First-principles data

| formula | system | functional | remark | result |
|---|---|---|---|---|
| monoclinic (P21/c) ZrO2 with Al on 6.25% of the cation sites and Ta on 6.25% of the cation sites | clamped to the polar phase's (001) plane at 0% biaxial strain, in its own lowest orientation, one quasi-random Zr28Al2Ta2O64 cell | PBEsol | not checked against measurements | theoretical band gap (counting any defect levels) 3.47 eV |
| stack of α-In2Se3-type Ga2Se3 (fourfold side up), α-In2Se3-type Ga2Se3 (fourfold side down) and α-In2Se3-type Ga2Se3 (fourfold side down) (bottom to top) in AcBbA BcCaB CaAbC stacking | sites labeled bottom to top, uppercase for anions and lowercase for cations | LDA | not checked against measurements; rough, as the gap is nearly or fully closed; a negative gap means that bands overlap | theoretical band gap -0.01 eV |
| Sc-doped wurtzite GaN with Sc on 8.33% of cation sites | (0001) film, -3% biaxial strain, one Ga44Sc4N48 SQS | HSE06 on r2SCAN+rVV10 geometries | this method missed its lab check | theoretical band gap (counting any defect levels) 3.54 eV |
| Ba-doped tetragonal (P42/nmc) Hf0.5Zr0.5O2 with Ba on 3.12% of cation sites and compensating vacancies on 1.56% of O sites | +1% biaxial strain relative to the polar phase's (001) plane, lowest-energy orientation for this phase, one Zr16Hf15BaO63 SQS cell | r²SCAN | not checked against measurements; the tetragonal cell is distorted, and is tetragonal only on average | theoretical band gap (counting any defect levels) 4.64 eV |
| HfO2, antipolar o-phase (Pbca), Al on 6.25% of cation sites, 1.56% of O sites vacant for charge compensation and another 1.56% of O sites vacant without compensation | fully relaxed, single Hf30Al2O62 SQS | LDA | not checked against measurements | theoretical band gap (counting any defect levels) 1.30 eV |
| Mg-doped wurtzite ZnO with Mg on 66.7% of cation sites | (0001) film, -2% biaxial strain, one Mg32Zn16O48 SQS | HSE06 on r2SCAN+rVV10 geometries | this method missed its lab check | theoretical band gap (counting any defect levels) 4.20 eV |
| polar orthorhombic ZrO2 (space group 29) with cation-site Sr at 3.12% and compensating O vacancies on 1.56% of the O sublattice | (111) film, +1% biaxial strain, one Zr31SrO63 SQS | HSE06 on r2SCAN+rVV10 geometries | not checked against measurements | theoretical band gap (counting any defect levels) 5.06 eV |
| parallel bilayer of boron phosphide on MoS2 in AbA Bc stacking | stacking listed bottom to top, anions in uppercase, layers strained to a common in-plane lattice constant | rev-vdW-DF2 with spin-orbit coupling | not checked against measurements | theoretical band gap 0.82 eV |
| perovskite-phase BaZrO3 | (001)-oriented film under 0% biaxial strain, space group I4/mcm | HSE06 on r2SCAN+rVV10 geometries | not checked against measurements; its symmetry isn't settled | theoretical band gap 4.75 eV |
| wurtzite AlN with Zn on 8.33% of the cation sites and Ti on 8.33% of the cation sites | (0001) film at +3% biaxial strain, one quasi-random Al40Zn4Ti4N48 cell | HSE06 on r2SCAN+rVV10 geometries | this method missed its lab check | theoretical band gap (counting any defect levels) 2.86 eV |
| polar orthorhombic HfO2 (space group 29) with cation-site Sr at 6.25% and compensating O vacancies on 3.12% of the O sublattice | (001) film, +2% biaxial strain, one Hf30Sr2O62 SQS | HSE06 on r2SCAN+rVV10 geometries | not checked against measurements | theoretical band gap (counting any defect levels) 5.11 eV |
| Y-doped wurtzite GaN with Y on 16.7% of cation sites | (0001) film, -3% biaxial strain, one Ga40Y8N48 SQS | r²SCAN | the same calculation in HSE06 missed its lab check | theoretical band gap (counting any defect levels) 2.38 eV |
| polar orthorhombic (Pca21) ZrO2 with Ga on 6.25% of the cation sites and F on 3.12% of the anion sites | stress-free, one quasi-random Zr30Ga2O62F2 cell | HSE06 on r2SCAN+rVV10 geometries | not checked against measurements | theoretical band gap (counting any defect levels) 5.58 eV |
| antipolar orthorhombic (Pbca) HfO2 with Ce on 12.5% of the cation sites, with the dopants filling adjacent cation planes in turn, normal to the polar phase's a axis | relaxed lattice, Hf28Ce4O64 simulation cell | HSE06 on r2SCAN+rVV10 geometries | not checked against measurements | theoretical band gap (counting any defect levels) 3.91 eV |
| polar orthorhombic (Pca21) Hf0.5Zr0.5O2 with W on 6.25% of the cation sites and compensating vacancies on 3.12% of the cation sites | stress-free, one quasi-random Zr15Hf14W2O64 cell | LDA | not checked against measurements | theoretical band gap (counting any defect levels) 2.47 eV |
| TiO2 in its anatase form | epitaxial (100) film at +0.5% misfit strain, orthorhombic Imma | HSE06 on r2SCAN+rVV10 geometries | not checked against measurements | theoretical band gap 3.70 eV |
| Y-substituted Ga0.75Sc0.25N in the rocksalt structure (Y cation-site fraction 4.17%) | fully relaxed, single Ga34Sc12Y2N48 SQS | HSE06 on r2SCAN+rVV10 geometries | this method missed its lab check | theoretical band gap (counting any defect levels) 2.54 eV |
| perovskite BaTiO3 | (110) film at +2% biaxial strain, space group Cm | G0W0@PBEsol on r2SCAN+rVV10 geometries | not checked against measurements | theoretical band gap 4.51 eV |
| rocksalt MgO with 4 Mg replaced by Ca in a supercell of 16 formula units | one SQS supercell relaxed to zero stress, P1 symmetry | LDA | not checked against measurements | theoretical band gap 4.47 eV |
| rutile modification of TiO2 | (001) film strained by 25% of its lattice mismatch with MoO2, I212121 phase | HSE06 on r2SCAN+rVV10 geometries | not checked against measurements; its symmetry isn't settled | theoretical band gap 3.44 eV |
| Mg-doped layered hexagonal ZnO (75% of cation sites, layers held flat) | fully relaxed, single Mg36Zn12O48 SQS | HSE06 on r2SCAN+rVV10 geometries | this method missed its lab check | theoretical band gap (counting any defect levels) 4.03 eV |
| a (101) superlattice of rutile TiO2 and HfO2 | 1 and 1 cation planes in turn, stress-free, space group Pc | HSE06 on r2SCAN+rVV10 geometries | not checked against measurements | theoretical band gap 4.10 eV |
| anatase TiO2 with 1 Ti replaced by Zr in a supercell of 16 formula units | relaxed to zero stress, P-4m2 symmetry | PBEsol | not checked against measurements | theoretical band gap 2.15 eV |
| layered hexagonal (held flat) Al0.75Sc0.25N with compensating vacancies on 4.17% of the cation sites and compensating vacancies on 4.17% of the N sites | stress-free, one quasi-random Al34Sc12N46 cell | r²SCAN | the same calculation in HSE06 missed its lab check | theoretical band gap (counting any defect levels) 1.58 eV |